1. SiBiP (P3m1): DFT-HSE06 computed band gap with spin-orbit coupling 0.00 eV
2. LaY$_{2}$Bi$_{3}$ (Immm): DFT-HSE06 computed band gap with spin-orbit coupling 0.00 eV
3. Sr2CaTi3O9 (Pm): DFT-HSE06 computed band gap with spin-orbit coupling 3.71 eV
4. Mg$_{14}$NbSb (Amm2): DFT-r2SCAN computed band gap with spin-orbit coupling 0.00 eV
5. La$_{2}$MgAu$_{4}$Ge$_{3}$ (P$\bar{4}$m2): DFT-r2SCAN computed band gap with spin-orbit coupling 0.00 eV
6. MgAu5As (P4/mmm): DFT-r2SCAN computed band gap with spin-orbit coupling 0.00 eV
7. NiAu2Sb6 (P-31m): r2SCAN+rVV10 computed band gap with spin-orbit coupling 0.00 eV
8. V$_{12}$WSn$_{3}$ (Pmmm): DFT-r2SCAN computed band gap with spin-orbit coupling 0.00 eV
9. Pb$_{3}$EuCl$_{8}$ (R$\bar{3}$m): r2SCAN+rVV10 computed band gap with spin-orbit coupling 0.00 eV
10. MgPd$_{4}$Au$_{4}$ (I4/mmm): DFT-r2SCAN computed band gap with spin-orbit coupling 0.00 eV
11. Ta3VW2 (P4/mmm): DFT-r2SCAN computed band gap with spin-orbit coupling 0.00 eV
12. Ba5Sn2Bi5 (C2/m): r2SCAN+rVV10 computed band gap with spin-orbit coupling 0.00 eV
13. ordered Hf$_{0.75}$Zr$_{0.25}$Al$_{2}$ (P3m1): DFT-r2SCAN computed band gap with spin-orbit coupling 0.00 eV
14. TaRuPdPt (Pmmm): DFT-r2SCAN computed band gap with spin-orbit coupling 0.00 eV
15. Ti$_{2}$RhAuAl$_{2}$ (P$\bar{6}$m2): DFT-r2SCAN computed band gap with spin-orbit coupling 0.00 eV
16. Ca$_{2}$Pt$_{4}$CuAs$_{3}$ (P$\bar{4}$m2): DFT-r2SCAN computed band gap with spin-orbit coupling 0.00 eV